PBEsol ΔSCF on r2SCAN+rVV10 geometries predicts that a surface W atom (bonded to H and 10 W, and to N of the adsorbate; 0.2 Å above the adsorbate-free surface's top heavy atom) beside reacted Ti(NMe2)4 (split into C8H23N4Ti (on W) and H (on W)) on clean W(110) surface (coverage = 0.88/nm2) (remark: its lab check passed, but had no case like this; other products may be lower) has a core-level W 4f7/2 binding energy (from the Fermi level, calibrated to one measured line) of 31.39 eV and a core-level W 4f7/2 binding-energy shift (relative to the substrate's own line) of 0.00 eV.
harmonic transition-state theory on RPBE//rev-vdW-DF2 predicts that the reaction CHCN* → CH* + CN* on N/Ti-terminated TiN(100) has a log10 of the forward rate constant in s⁻¹ (200 °C) of -9.0, a log10 of the forward rate constant in s⁻¹ (300 °C) of -5.1, a log10 of the forward rate constant in s⁻¹ (400 °C) of -2.3 and a log10 of the backward rate constant in s⁻¹ (300 °C, per site at unit coverages) of 5.7.
r2SCAN+rVV10 predicts that MoCl5 adsorbed on a full inhibitor layer of (dimethylamino)trimethylsilane (bound by SiMe3(NMe2) → SiC3H9* + C2H6N*; 0.7 per nm²) on dehydrated a-SiO2 (1.4 free OH nm⁻², strained and exposed Si) (surface cell area 1.45 nm²) (remark: one patch of a glass that a learned potential made; the slab has a lower form) has a shortest distance from the molecule's Cl to the surface's H of 2.48 Å, a height of the precursor's Mo above the undisturbed layer's top heavy atom of -0.7 Å and a net Bader charge of the adsorbed molecule of -0.19 e.
HSE06 on r2SCAN+rVV10 geometries gives Er-doped wurtzite GaN with Er on 25% of cation sites (cell relaxed to zero stress, single Ga36Er12N48 SQS, lowest-energy polarization inversion path found with no imposed uniformity, 48 f.u.) (remark: 4f levels left out) a computed band gap (at the transition state) of 2.8 eV.
RPBE//r2SCAN+rVV10 gives the etch step (*N)SiF3 + *Si-F → *N-*Si + SiF4(g), where the two that stay were already bonded before the step (SiF4 leaving, with a neighbour's F; once the site has reacted with 2 HF) on F/NH-terminated β-Si3N4(0001) (6.0 F/nm², 6.0 NH/nm²) (1.50 nm² supercell) (remark: r2SCAN+rVV10 missed its lab check on desorption; the product is barely a minimum) a desorption energy of the gaseous product of -0.15 eV.
scalar-relativistic r2SCAN predicts that a neutral V atom interacting with a neutral Au atom in vacuum (lowest state found, impact parameter b = 0, vs. E_cm) (remark: not checked against measurements) has a distance of closest approach (at 300 eV) of 0.866 Å, a distance of closest approach (at 1000 eV) of 0.644 Å and a distance of closest approach (at 3000 eV) of 0.4613 Å.
ωB97M-V//ωB97X-D3(BJ) gives the gas-phase dissociation SnH2I⁻ → SnH2 + I⁻ (remark: not checked against measurements) a dissociation energy at 0 K of 1.39 eV.
r2SCAN+rVV10 with PBEsol's Born charges and ε∞ gives perovskite SrTiO3 with 1 Nb for Ti and 1 N for O in 8 formula units (lowest arrangement found, stress-free, space group P1, pseudocubic axes a ≤ b ≤ c, single domain at 0 K and fixed strain) (remark: this method missed its lab check; a very soft mode makes the permittivity uncertain along one axis; the cell is polar, so this may be a frozen ferroelectric's response; omits the quantum motion that keeps real SrTiO3 non-polar) a lowest principal static permittivity of 68.6, a middle principal static permittivity of 216 and a highest principal static permittivity of 411.
PBEsol with spin–orbit coupling + Landauer transport predicts that hcp Re (11-23)[1-100] symmetric tilt boundary (remark: the same calculation in r2SCAN missed its lab check) has a specific resistance of 1.21 fΩ m², a mean electron reflection probability of 54.4 % and a Landauer conductance per area of 0.4513 ×10¹⁵ S/m².
DD-PBE0 gives V_O defect in amorphous In-Ga-Zn oxide, In/Ga/Zn = 10/1/1 (E_F at CBM, ½O2 as reference state, 177-atom structure no. 1) (remark: a learned potential made the glass; not checked against measurements) a formation energy at the most stable site (charge +2) of 2.11 eV and a formation energy at the most stable site (charge 0) of 2.51 eV.
r2SCAN-D4/SMD//B3LYP-D4 predicts that the reaction of GeH2(SiH3)–OH (model compound for SiGe) with HF and the H3O⁺ ion that cleaves the Ge–O linkage in water (associative mechanism, 3 additional explicit waters, preformed etchant complex at 1 mol/L) (remark: this method missed its lab check; no saddle was found, so a constrained structure stands in for it) has a Gibbs energy of the first transition state relative to the separated reactants (Ge-F forms and H transfer, 25 °C) of 34.9 kJ/mol and a Gibbs energy of the second transition state relative to the separated reactants (Ge-O breaks, 25 °C) of 19.6 kJ/mol.
DD-r2SCAN gives a W–H defect pair (W_Hf–H_i) in ordered Hf0.5Zr0.5O2 (space group Pc) (chemically ordered alloy, most stable configuration at every charge state) (remark: not checked against measurements) a relaxation volume (charge 0) of -1.8 Å³.
r2SCAN on HSE06 geometries gives Cu on C's site in C (space group Fd-3m) (charge +1, spin 1, about C3v symmetry, nucleus: Cu with 7 C at 1.79 to 2.48 Å, part of the defect and with the most spin) a net spin on the atom (in its Voronoi cell) of 0.411 electrons.
r2SCAN+rVV10 gives yttrium and gallium co-doped monoclinic ZrO2 (P21/c) on 3.12% and 3.12% of cation sites respectively, with 1.56% of O sites vacant for charge compensation (σ = 0, single SQS configuration, Zr30YGaO63) (remark: not checked against measurements) a Hill bulk modulus of 166 GPa and a Hill shear modulus of 85 GPa.
optB88-vdW on rev-vdW-DF2 geometries predicts that an ordered monolayer of the thiol C11H22S (R-SH → RS* + ½ H2, R = undec-10-enyl) on bare Ru(0001) surface (5.29 molecules per square nanometre, with 1 in the computational cell) (remark: this kind of calculation missed its lab check; such changes were mostly too negative; noisy by about 0.05 eV) has a change in work function on coating of -2.01 eV.
rev-vdW-DF2 predicts that SiIN(C(CH3)(NCH3))(CH3) on Si-terminated NiSi2(111) (remark: this method missed its lab check) has a formation energy (against CH4(g), NH3(g), SiH4(g), HI(g) and H2(g)) of 1.93 eV.